Simulation summary

Calculations on FeNbS4 (P-6m2) (spins alternating (0001) planes) with PBE+D3(BJ) yield a mass density of 4.464 g cm⁻³ and an average nearest-neighbor distance ⟨d_NN⟩ of 2.370 Å.
Calculations on pyrochlore iridate Nd2Ir2O7 with PBE (remark: doubtful: the average over energy may be far from the value at the Fermi level itself, and can even change the other way) yield a density of states N(E) averaged over approximately E_F ± 0.4 eV of 0.921 states/eV per atom and a spin polarisation near the Fermi level of 54.61 %.
With r²SCAN+D4, we obtain for In2Al3P2As3 (R3m) a calculated bandgap energy of 1.2 eV.
Calculations on Ag3CuAl8 (C222) (+0.8% biaxial strain in the (001) plane) with PET-OMAD-S (machine-learned potential) yield a mean atomic volume of 17 Å3/atom.
Calculations on Tm2Ni3Ge5 (Ibam) with PBE yield a formation energy of -0.6 eV per atom.
With PBEsol, we obtain for BaPI (Cc) (+2.4% biaxial strain in the (100) plane, other dimensions held) an average nearest-neighbor distance ⟨d_NN⟩ of 2.869 Å, a d_min(Ba–first shell) of 3.361 Å and a distance from barium to the furthest atom in its first coordination sphere of 3.526 Å.
Calculations on SnSiO4 (Pnc2) with r2SCAN yield a mean atomic volume of 10 Å3/atom.
Calculations on C15 ScAl2 (Fd-3m) with LDA yield a mean atomic volume of 17 Å3/atom.
With PBEsol, we obtain for a sheet of Sb2Se2Te (+2.25% biaxial strain in its plane) a harmonic average of the effective mass of holes over crystal directions of 0.510 m_e, an E_strain of 7.555 meV per atom and a mean in-plane stress (σ_xx + σ_yy)/2 (negative in compression) of 1.853 N/m.
Calculations on Cu5NiSn2 (Amm2) (-2% biaxial strain in the (010) plane) with r2SCAN yield a mean atomic volume of 14 Å3/atom.
With GFN1-xTB (tight binding), we obtain for Al7As6Sb (I-4m2) (remark: without LO-TO splitting) a highest phonon wavenumber at q = 0 (without LO–TO splitting) of 391 cm⁻¹.
With PBE+SOC, we obtain for cubic perovskite BaSnO3 (-0.5% uniaxial strain along [001]) an E_strain of 0.287 meV per atom and a uniaxial stress σ (positive in tension) of -1.125 GPa.